DFT results

HfZrPt2Se4Te4 (space group Cm)
functional: SCAN+rVV10
energy of formation: -0.84 eV per atom